Sc2NiPtGa4 [Amm2] | r2SCAN | states at the Fermi level per eV per atom of its element (Sc 3d) 0.62 | states at the Fermi level per eV per atom of its element (Ni 3d) 0.32 | states at the Fermi level per eV per atom of its element (Pt 5d) 0.16 | states at the Fermi level per eV per atom of its element (Ga 4s) 0.021 | states at the Fermi level per eV per atom of its element (Ga 4p) 0.22